Computed values

formula	symmetry	functional	remark	E_form [eV atom⁻¹]
SnNi2Ba2	#15	hybrid DFT (HSE06)	doubtful: it includes the strain energy of another functional's geometry	-0.19
SnIn3	#194	DFT (LDA)	doubtful: it includes the strain energy of another functional's geometry	0.03
PtTi2SiGe	#87	optB88-vdW	doubtful: it includes the strain energy of another functional's geometry	-0.72
IrZrLiSi	#216	TPSS	-	-0.79
YSc3Se3S3	#146	DFT (r2SCAN)	-	-2.11
Fe7TaZr	#8	DFT (r2SCAN)	doubtful: it includes the strain energy of another functional's geometry	-0.03
Ti3MoS6Se2	#12	DFT (r2SCAN)	-	-1.21
RuIrNi2Cu8	I4/mmm	optB88-vdW	doubtful: it includes the strain energy of another functional's geometry	0.12